DFT results

Crystal & Symmetry & Case & Theory & Remark & Result \\
\hline
In7 P6 Sb1 & R3m, no. 160 & - & B3LYP & - & calculated energy gap between occupied and unoccupied states 0.141 eV \\
Rb2BaSn2Se4 & C2/m & (100) surface, 8.1 Å film & HSE12 & - & calculated energy band gap 2.34 eV \\
Cu2 P1 & Fm-3m, no. 225 & (111) facet, 12.5 Å film & r2SCAN+D3(BJ) & - & calculated energy band gap 0.00 eV \\
Al1 As2 Ga1 In4 P4 & Cm, no. 8 & - & MACE-MPA-0 (machine-learned potential) & - & incompressibility 67 GPa \\
Pd3 S2 Tl2 & R-3m, no. 166 & $\mathrm{Cd_{Tl}}$ (8-fold site), 1 in 8 & DFT (PBEsol) & - & N(E) within ~0.4 eV of E$_F$ 0.476 states/eV per atom \\
Ga5 In3 S2 Se6 & P3m1, no. 156 & $\mathrm{V_{In}}$[0] (site 1 of 3), 48-atom cell, from the pure elements & rVV10 & - & energy of formation 1.95 eV \\
Al5 N6 Sc1 & P3m1, no. 156 & $\mathrm{In_{Al}}$ (site 1 of 5), 1 in 20 & Hartree-Fock & - & calculated width of the largest electronic gap close to E$_F$ 11.78 eV; calculated energy gap between occupied and unoccupied states 11.78 eV \\
Al1 Au1 Ca1 Sr1 & Amm2, no. 38 & - & r2SCAN meta-GGA & - & heat of formation -0.51 eV per atom \\
SrMgZnGe2 & I-4m2 & - & PET-MAD-S 1.6 (machine-learned potential) & without LO-TO splitting & highest-frequency Γ mode without LO–TO splitting 280 cm^-1 \\
As1 Hf1 P1 Ti1 & P-3m1, no. 164 & - & r2SCAN meta-GGA & - & a 3.640 angstrom; lattice parameter c 12.21 angstrom \\
Br2 Cl2 Ga1 O1 Ta1 & P1, no. 1 & - & HSE06 hybrid DFT & - & calculated energy band gap 2.30 eV \\
Cd1 H1 K2 Sb1 & P2$_1$/m, no. 11 & (010) facet, 4.8 Å film & BLYP+D3 & - & ionization potential (IP) 2.28 eV \\
Ag1 Cu2 Fr3 Sb2 & C2/m, no. 12 & - & r2SCAN+SOC & - & electron effective mass m* 0.36 m_0 \\
copper(II) sulfate (CuSO$_4$) & P-42c, no. 112 & $\mathrm{N_{O}}$, 1 in 16 & vdW-DF & - & total magnetization of the cell 1.967 μB; largest local magnetic moment (spin contribution) 0.533 μB \\
Sn7Ge2Si7 & P2 & Bi substituting for Sn (site 4 of 5), 1 in 14 & optPBE-vdW & - & N(E) within ~0.4 eV of E$_F$ 0.179 states/eV per atom \\
F3 Nb2 O2 & C2/c, no. 15 & - & HSE06 hybrid DFT & - & calculated energy band gap 0.00 eV \\
Ba3SiO5 & I4/mcm & B substituting for Si, 1 in 8 & r2SCAN meta-GGA & - & calculated width of the largest electronic gap close to E$_F$ 4.073 eV; calculated energy gap between occupied and unoccupied states 0.000 eV \\
LiZnCl3 & Cmc21 & - & vdW-DF3-opt2 & - & electron effective mass m* 0.45 m_0 \\
CsRbPdH2 & Cmcm & - & DFT (PBEsol) & - & aggregate shear-wave velocity V$_S$ 1.192 km/s; elastic Debye temperature θ$_D$ 137.2 K \\
C5 Si4 Ti1 & I-4, no. 82 & $\mathrm{Si_{C}}$[0] (next to 4 Si), 40-atom cell, from the pure elements & r2SCAN meta-GGA & - & energy of formation 3.11 eV \\
Cu1 K6 O8 Si2 & P-1, no. 2 & - & PBEsol+D3(BJ) & doubtful & calculated width of the largest electronic gap close to E$_F$ 1.135 eV \\
Al1 B4 Cr2 V1 & Pmmm, no. 47 & $\mathrm{O_{i}}$[0], 32-atom cell & DFT-LDA & - & N(E) within ~0.4 eV of E$_F$ 0.368 states/eV per atom \\
KNaZnSe2 & C2/c & (001) surface, 8.1 Å film & HSE12s & - & calculated energy band gap 2.83 eV \\
C1 Si1 W2 & Pmm2, no. 25 & - & r2SCAN meta-GGA & - & density 12.95 g/cm3; mean nearest-neighbour distance 2.282 angstrom; average nearest-neighbor distance around C (CN = 6) 2.187 angstrom \\